{"formula": "ScMg4PS4", "sg": "Pm", "xc": "r²SCAN", "ΔH_f [eV per atom]": -1.64}
{"formula": "NdRe6Si2 (neodymium rhenium silicide)", "sg": "I4/mmm", "xc": "PBEsol", "ΔH_f [eV per atom]": -0.32}
{"formula": "NaPd7H2 (sodium palladium hydride)", "sg": "Fm-3m", "xc": "r²SCAN", "ΔH_f [eV per atom]": -0.10}
{"formula": "BeSiS", "sg": "Pnma", "xc": "r²SCAN", "ΔH_f [eV per atom]": -0.49}
{"formula": "Bi2PoTe2", "sg": "R-3m", "xc": "r2SCAN+D4", "ΔH_f [eV per atom]": -0.21}
{"formula": "Na6OSe2", "sg": "I4/mmm", "xc": "HSE06+D3", "ΔH_f [eV per atom]": -1.25}
{"formula": "Cs4CdC16 (cesium cadmium carbide)", "sg": "P-3m1", "xc": "r²SCAN", "ΔH_f [eV per atom]": -0.03}
{"formula": "Ti2SbS", "sg": "P6_3/mmc", "xc": "r²SCAN", "ΔH_f [eV per atom]": -1.07}
{"formula": "ZrCl4 (zirconium tetrachloride)", "sg": "C2/m", "xc": "r2SCAN+rVV10", "ΔH_f [eV per atom]": -2.12, "expt.": "ZrCl4 (P2/c): formation enthalpy = -233 kcal/mol (298 K)"}
{"formula": "K4OCl2", "sg": "C2/m", "xc": "r²SCAN", "ΔH_f [eV per atom]": -1.75}
{"formula": "Zr3O (zirconium oxide)", "sg": "R-3c", "xc": "r²SCAN", "ΔH_f [eV per atom]": -1.52}
{"formula": "In2S3 (indium sulfide)", "sg": "Ia-3", "xc": "r2SCAN+rVV10", "ΔH_f [eV per atom]": -0.72, "expt.": "In2S3 (I41/amd): formation enthalpy = -82.8 kcal/mol (Knudsen mass spectrometry)"}
{"formula": "CaPdSi (calcium palladium silicide)", "sg": "P2_13", "xc": "r²SCAN", "ΔH_f [eV per atom]": -0.78}
{"formula": "BaSbH", "sg": "Imm2", "xc": "r2SCAN+rVV10", "ΔH_f [eV per atom]": -0.70}
{"formula": "K2AgPBr6", "sg": "R-3", "xc": "r2SCAN+rVV10", "ΔH_f [eV per atom]": -0.99}
{"formula": "ThRu2Si2 (thorium ruthenium silicide)", "sg": "I4/mmm", "xc": "r²SCAN", "ΔH_f [eV per atom]": -0.99}
{"formula": "CoRuAl2", "sg": "Fm-3m", "xc": "PBE", "ΔH_f [eV per atom]": -0.63}
{"formula": "HgNbVO6 (mercury niobium vanadium oxide)", "sg": "C2/m", "xc": "r2SCAN+D4", "ΔH_f [eV per atom]": -2.22}
{"formula": "NiPtCuGa", "sg": "P4/nmm", "xc": "PBEsol", "ΔH_f [eV per atom]": -0.34}
{"formula": "Cs3PdC2", "sg": "P-31m", "xc": "r²SCAN", "ΔH_f [eV per atom]": 0.01}
{"formula": "LiRuAl2 intermetallic", "sg": "P4/mmm", "xc": "r²SCAN", "ΔH_f [eV per atom]": -0.53}
{"formula": "AgTaS2", "sg": "P-6m2", "xc": "r²SCAN", "ΔH_f [eV per atom]": -0.89}
{"formula": "Nb2SnB (niobium tin boride)", "sg": "P6_3/mmc", "xc": "r²SCAN", "ΔH_f [eV per atom]": -0.48}
{"formula": "BeBF5", "sg": "P2_1", "xc": "r2SCAN+rVV10", "ΔH_f [eV per atom]": -3.23}
{"formula": "BaSr2UN4 (barium strontium uranium nitride)", "sg": "Fmm2", "xc": "r²SCAN", "ΔH_f [eV per atom]": -1.21}
{"formula": "Ra3SnS4 (radium tin sulfide)", "sg": "Cmc2_1", "xc": "r2SCAN+rVV10", "ΔH_f [eV per atom]": -1.88}
{"formula": "SbO2H", "sg": "P2_1", "xc": "r2SCAN+D4", "ΔH_f [eV per atom]": -1.28}
{"formula": "PtZnGe (platinum zinc germanide)", "sg": "R-3m", "xc": "PBEsol", "ΔH_f [eV per atom]": -0.40}
{"formula": "Ac2Hg2InGa5 intermetallic", "sg": "P-4m2", "xc": "r²SCAN", "ΔH_f [eV per atom]": -0.51}
{"formula": "Te3Cl2 (tritellurium dichloride)", "sg": "P2_1/c", "xc": "r2SCAN+D4", "ΔH_f [eV per atom]": -0.41, "expt.": "formation enthalpy = -0.31951 eV/atom (298.15 K, e.m.f.)"}
{"formula": "Ca2ScTaO6 (calcium scandium tantalum oxide)", "sg": "R3", "xc": "PBEsol", "ΔH_f [eV per atom]": -3.28}
{"formula": "BaAc2O4", "sg": "I-42d", "xc": "r²SCAN", "ΔH_f [eV per atom]": -3.28}